First-principles data

| crystal | space group | case | functional | remark | result |
|---|---|---|---|---|---|
| α-cristobalite SiO2 (101) with silanol number αOH = 4.9 nm⁻² (single silanols) | - | O atom (in C3H11AlNO3; bonded to H and O; accepting an H bond from O) of the adsorbed product of the step O-AlH2(NMe3)* + O3 → O-AlH(NMe3)(OOOH)* (earlier: AlH3(NMe3) binds at O-H and loses H as H2), coverage = 0.61/nm2 | HSE06 ΔSCF on r2SCAN+rVV10 geometries | not checked against measurements; the product may have lower forms; less sure, as electrons probably drifted into a level that the hole pulls down | O 1s binding energy minus that of O bonded to O in gaseous O3 -1.14 eV |
| amorphous indium-zinc oxide (1:1 In:Zn) | - | O atom (neighbours Zn at 2.05 Å (which has 4 O), In at 2.11 Å (4 O), Zn at 2.14 Å (5 O), Zn at 2.14 Å (5 O); 2.36 Å from the defect) at an O vacancy with one H 4.6 Å away (charge -1; as H on metal; the missing O was bonded to 3 In and 1 Zn; the metals nearest to the vacant site are In at 1.7 Å, In at 2.3 Å, In at 2.5 Å, In at 2.5 Å and Zn at 3.5 Å) | LAK ΔSCF on r2SCAN geometries | not checked against measurements; a learned potential made the glass; it may ionize in a larger cell; metals trap two of the electrons, and in HSE06 such forms are almost never as stable as charge +1; without the cell's charged background, about 0.2 eV higher per unit of positive charge | ΔBE(O 1s) relative to the O mean in the defect-free film -1.50 eV |
| a-HfO2 on a-InGa3Zn2O8 | - | O atom (bonded to 1 Ga at 1.79 Å and 2 Zn at 1.93 to 1.94 Å; 2.5 Å from the defect's centre; 0.5 Å into the amorphous InGa3Zn2O8 from the interface) at an O vacancy with added 2 F (charge 0; 2.4 Å into the amorphous InGa3Zn2O8 from the interface) in a stack | HSE06 ΔSCF | atoms' shifts narrowly missed their lab check; one small model of the interface | O 1s core-level shift (CLS) referenced to the same atom in the defect-free cell 0.43 eV |
| amorphous In-Ga-Zn oxide (In:Ga:Zn = 4:2:3) | - | O atom (neighbours In at 2.04 Å (which has 5 O), In at 2.07 Å (5 O), In at 2.13 Å (5 O); 3.8 Å from the defect) at an O vacancy with one H 2.2 Å away (charge -1; as H on metal; the missing O was bonded to 1 In, 1 Ga and 2 Zn; the metals nearest to the vacant site are Zn at 1.4 Å, Ga at 1.5 Å, Zn at 2.0 Å, In at 2.4 Å and Zn at 3.4 Å) | LAK ΔSCF on r2SCAN geometries | not checked against measurements; a learned potential made the glass; it may ionize in a larger cell; metals trap two of the electrons, and in HSE06 such forms are almost never as stable as charge +1; without the cell's charged background, about 0.2 eV higher per unit of positive charge | ΔBE(O 1s) relative to the O mean in the defect-free film -0.28 eV |
| monoclinic zirconium oxide | P21/c, no. 14 | (Ga_Zr–Ta_Zr) defect complex, charge 0, atom: O with 1 Ga at 2.02 Å, 1 Ta at 2.05 Å and 1 Zr at 2.13 Å, 2.0 Å from the defect | r2SCAN ΔSCF | such values missed their lab check | oxygen 1s core-electron binding energy minus its value at the same site in the defect-free lattice 0.12 eV; O 1s binding energy minus its site-averaged value in the defect-free lattice -0.10 eV; initial-state contribution to the O 1s core-level shift relative to the same site in the perfect crystal 0.22 eV; ΔEB(O 1s) due to final-state effects (vs. the same site in the pristine host) -0.10 eV |
| amorphous indium-zinc oxide (2:1 In:Zn) | - | O atom (of those within 4 Å) whose 1s level changes most at an O vacancy holding one H (charge -1; with two electrons trapped on metals) | r2SCAN ΔSCF | not checked against measurements; a learned potential made the glass; without the cell's charged background, about 0.2 eV higher per unit of positive charge; most sites may ionize in a larger cell; some sites aren't minima in HSE06; some sites include a lasting rearrangement of the glass; most sites are probably less stable than at charge +1 | mean shift in O 1s core-electron binding energy (ΔCEBE) across 22 sites, measured from the oxygen average in the defect-free film -0.32 eV; XPS binding-energy shift of O 1s from the oxygen average in the defect-free film (lowest value among 22 sites) -1.08 eV; highest of 22 site-resolved oxygen 1s binding-energy shifts, with the oxygen mean in the defect-free film taken as zero 0.21 eV; chemical shift of the O 1s binding energy with respect to its average in the defect-free film, averaged over the 4 O atoms bound to 2 In and 1 Zn -0.80 eV; average O 1s binding energy shift of the 6 O atoms coordinated by 3 In, with respect to the O average in the defect-free film -0.54 eV; chemical shift of the O 1s binding energy with respect to its average in the defect-free film, averaged over the 3 O atoms bound to 3 In and 1 Zn 0.10 eV |
| cubic Y2O3 | Ia-3 | F on O's site next to Ge on Y's site, charge +2, on the Y site with 6 O at 2.25 to 2.33 Å, atom: O with 1 Ge at 1.80 Å and 3 Y at 2.41 to 2.46 Å, 1.8 Å from the defect | PBEsol ΔSCF on r2SCAN geometries | such values missed their lab check | change in oxygen 1s binding energy from its perfect-crystal value 1.57 eV |
| hexagonal lanthanum(III) oxide | - | (Ge_La–Y_La) defect complex, charge -3, atom: O with 4 La at 2.37 to 3.26 Å and 1 Y at 2.38 Å, 2.4 Å from the defect | PBEsol ΔSCF on r2SCAN geometries | such values missed their lab check | oxygen 1s core-electron binding energy minus its value at the same site in the defect-free lattice -0.49 eV; O 1s binding energy minus its site-averaged value in the defect-free lattice -0.75 eV |
| GaN/SiO2 heterostructure formed on the polar surfaces of GaN | - | O atom (bonded to 1 H at 0.97 Å, 1 Si at 1.70 Å and 1 Ga at 1.94 Å; bonded to the added H; 1.1 Å into the amorphous SiO2 from the interface at the Ga face (0001) of GaN) at an O vacancy with added H (charge +3; 1.6 Å into the amorphous SiO2 from the interface at the Ga face (0001) of GaN) in a stack | r2SCAN ΔSCF on HSE06 geometries | atoms' shifts narrowly missed their lab check; one small model of the interface; atoms move off their sites; the passivant doesn't stay bonded at the defect | O 1s BE shift (reference: mean peak position inside the amorphous SiO2, defect absent) 3.06 eV |
| a-InGaZnO (In:Ga:Zn = 1:2:1) | - | O atom (of a hydroxyl; neighbours Ga at 1.90 Å (which has 4 O), Ga at 1.95 Å (5 O); H at 0.967 Å; 0.97 Å from the defect) at interstitial H (charge +1; as a hydroxyl; nearest metals Ga at 2.4 Å, Ga at 2.5 Å, Zn at 2.9 Å, In at 3.1 Å and Ga at 3.2 Å) | LAK ΔSCF on r2SCAN geometries | a learned potential made the glass; without the cell's charged background, about 0.2 eV higher per unit of positive charge | ΔBE(O 1s) relative to the O mean in the defect-free film 2.33 eV |
| a-InGaZnO (In:Ga:Zn = 2:1:3) | - | O atom (of a hydroxyl; neighbours Zn at 2.05 Å (which has 4 O), Zn at 2.13 Å (4 O), In at 2.29 Å (6 O); H at 0.967 Å; 0.97 Å from the defect) at interstitial H (charge -1; as a hydroxyl; nearest metals Zn at 2.5 Å, Zn at 2.6 Å, In at 2.8 Å, Ga at 3.0 Å and In at 3.2 Å) | LAK ΔSCF on r2SCAN geometries | a learned potential made the glass; it may ionize in a larger cell; metals trap two of the electrons, and in HSE06 such forms are almost never as stable as charge +1; includes a lasting rearrangement of the glass; without the cell's charged background, about 0.2 eV higher per unit of positive charge | ΔBE(O 1s) relative to the O mean in the defect-free film 1.78 eV |
| a-InGaZnO (In:Ga:Zn = 1:4:1) | - | O atom (neighbours Ga at 1.78 Å (which has 3 O), Ga at 1.88 Å (5 O), Zn at 1.93 Å (5 O); 2.77 Å from the defect) at an O vacancy holding one H (charge -1; as H on metal; the missing O was bonded to 3 Ga; nearest metals Ga at 1.6 Å, Ga at 1.7 Å, Ga at 2.1 Å, Ga at 3.4 Å and Ga at 3.5 Å) | HSE06 ΔSCF on r2SCAN geometries | not checked against measurements; a learned potential made the glass; metals trap two of the electrons, and in HSE06 such forms are almost never as stable as charge +1; without the cell's charged background, about 0.2 eV higher per unit of positive charge | ΔBE(O 1s) relative to the O mean in the defect-free film -0.82 eV |
| zircon-type ZrSiO4 | - | (V_O–V_O) defect complex, charge -2, atom: O with 1 Si at 1.59 Å and 1 Zr at 2.02 Å, 4.3 Å from the defect | HSE06 ΔSCF on r2SCAN geometries | such values missed their lab check | change in oxygen 1s binding energy from its perfect-crystal value -1.31 eV |
| bare InP (110) substrate | - | O atom (bonded to Mo, and to In of the surface; one of 2 alike) of intact adsorbed MoO2Cl2, coverage = 0.68/nm2 | PBEsol ΔSCF on r2SCAN+rVV10 geometries | not checked against measurements; less sure, as electrons probably drifted into a level that the hole pulls down | O 1s XPS chemical shift referenced to the O atom bonded to Mo in the free MoO2Cl2 molecule -2.66 eV |
| amorphous HfO2 on amorphous SiO2 | - | O atom (bonded to 2 Si at 1.71 to 1.72 Å and 1 Hf at 2.32 Å; 6.2 Å from the defect's centre; 1.4 Å into the amorphous SiO2 from the interface) at interstitial H (charge +1; 1.3 Å into the amorphous HfO2 from the interface) in a stack | HSE06 ΔSCF | atoms' shifts narrowly missed their lab check; one small model of the interface; includes a wider rearrangement of the stack; includes this model's interface dipole | O 1s BE shift (reference: mean peak position inside the amorphous HfO2, defect absent) 2.46 eV |
| rutile TiO2 | P42/mnm | Cu on Ti's site, charge -3, atom: O with 2 Ti at 1.87 Å and 1 Cu at 2.01 Å, 2.0 Å from the defect | HSE06 ΔSCF on r2SCAN geometries | such values missed their lab check | change in oxygen 1s binding energy from its perfect-crystal value 0.00 eV |
| a-InGaZnO (In:Ga:Zn = 4:1:1) | - | O atom (neighbours Ga at 1.94 Å (which has 3 O), In at 2.05 Å (4 O), In at 2.30 Å (6 O), In at 2.33 Å (6 O); 3.17 Å from the defect) at an O vacancy holding one H (charge -1; as H on metal; the missing O was bonded to 2 In, 1 Ga and 1 Zn; nearest metals In at 1.7 Å, Ga at 1.8 Å, Zn at 2.3 Å, In at 2.5 Å and Zn at 3.8 Å) | r2SCAN ΔSCF | not checked against measurements; a learned potential made the glass; metals trap two of the electrons, and in HSE06 such forms are almost never as stable as charge +1; without the cell's charged background, about 0.2 eV higher per unit of positive charge | ΔBE(O 1s) relative to the O mean in the defect-free film 0.20 eV |
| HfO2 on (001) silicon | - | O atom (bonded to 2 Si at 1.64 to 1.74 Å with an angle of 148°; 1.7 Å from the defect's centre; 0.2 Å into the amorphous HfO2 from the interface) at a Si dangling bond (backed by two Si and one O) (charge -1; 0.1 Å into the Si from the interface) in a stack | PBEsol ΔSCF on HSE06 geometries | atoms' shifts narrowly missed their lab check; one small model of the interface | O 1s BE shift (reference: mean peak position inside the amorphous HfO2, defect absent) 0.11 eV; initial-state component of the O 1s binding-energy shift, referenced to the average peak position inside the pristine a-HfO2 0.23 eV; final-state shift ΔEFS(O 1s) vs. the mean line inside a-HfO2 without the defect -0.12 eV |
| a-InGaZnO (In:Ga:Zn = 3:1:2) | - | O atom (neighbours Ga at 1.85 Å (which has 4 O), Zn at 1.95 Å (5 O), Zn at 2.08 Å (5 O), Zn at 2.43 Å (4 O); 2.82 Å from the defect) at an O vacancy holding two H (charge 0; as two H on metals; the missing O was bonded to 2 In, 1 Ga and 1 Zn; nearest metals In at 2.0 Å, In at 2.2 Å, Ga at 2.3 Å, Zn at 2.8 Å and Ga at 3.3 Å) | HSE06 ΔSCF on r2SCAN geometries | not checked against measurements; a learned potential made the glass; includes a lasting rearrangement of the glass | ΔBE(O 1s) relative to the O mean in the defect-free film 0.13 eV |
| amorphous indium-gallium oxide (2:1 In:Ga) | - | O atom (neighbours In at 2.08 Å (which has 5 O), In at 2.18 Å (6 O), In at 2.18 Å (6 O), In at 2.25 Å (6 O)), quenched sample no. 4, free of defects | LAK ΔSCF on r2SCAN geometries | not checked against measurements; a learned potential made the glass | ΔBE(O 1s) relative to the O mean in the defect-free film 0.45 eV |
| a-InGaZnO (In:Ga:Zn = 1:1:2) | - | O atom (neighbours Ga at 1.93 Å (which has 3 O), Zn at 1.96 Å (4 O), In at 2.13 Å (5 O), Zn at 2.25 Å (5 O); 3.06 Å from the defect) at an O vacancy (charge 0; the missing O was bonded to 2 Ga and 1 Zn; nearest metals Ga at 1.5 Å, Ga at 1.7 Å, Zn at 2.0 Å, Zn at 3.5 Å and Ga at 3.6 Å) | HSE06 ΔSCF on r2SCAN geometries | not checked against measurements; a learned potential made the glass | ΔBE(O 1s) relative to the O mean in the defect-free film -0.18 eV |
| a-Al2O3 on a-In3GaZn2O8 | - | O atom (bonded to 1 Zn at 1.88 Å, 1 Ga at 1.92 Å and 1 In at 2.05 Å; 1.7 Å from the defect's centre; 5.9 Å into the amorphous In3GaZn2O8 from the interface) at an O vacancy (charge +2; 6.8 Å into the amorphous In3GaZn2O8 from the interface) in a stack | PBEsol ΔSCF on HSE06 geometries | atoms' shifts narrowly missed their lab check; one small model of the interface; includes a wider rearrangement of the stack; an unsure alignment | O 1s BE shift (reference: mean peak position inside the amorphous In3GaZn2O8, defect absent) 0.18 eV; initial-state component of the O 1s binding-energy shift, referenced to the average peak position inside the pristine a-In3GaZn2O8 0.11 eV; final-state shift ΔEFS(O 1s) vs. the mean line inside a-In3GaZn2O8 without the defect 0.07 eV |
| sandwich of non-crystalline Al2O3 between molybdenum (110) slabs enriched in oxygen by 6.2 atoms per nm² | - | O atom (bonded to 3 Mo at 2.07 to 2.18 Å; 3.3 Å from the defect's centre; 1.3 Å outside the electrode's outer plane) at Ti on Al's site (2.3 Å into the amorphous Al2O3 from the electrode's outer plane) in a stack | r2SCAN ΔSCF | atoms' shifts narrowly missed their lab check; one small model of the interface; the stack has a lower, rebuilt form; includes a wider rearrangement of the stack; atoms move off their sites | O 1s core-level shift (CLS) referenced to the same atom in the defect-free cell -0.62 eV |
| amorphous gallium-zinc oxide (1:1 Ga:Zn) | - | O atom (neighbours Ga at 1.80 Å (which has 4 O), Zn at 1.88 Å (3 O), Zn at 1.93 Å (4 O); 2.96 Å from the defect) at an O vacancy holding one H (charge +1; as H on metal; the missing O was bonded to 2 Ga and 1 Zn; nearest metals Zn at 1.9 Å, Ga at 2.0 Å, Ga at 3.1 Å, Zn at 3.3 Å and Zn at 3.5 Å) | r2SCAN ΔSCF | not checked against measurements; a learned potential made the glass; without the cell's charged background, about 0.2 eV higher per unit of positive charge | ΔBE(O 1s) relative to the O mean in the defect-free film 0.19 eV |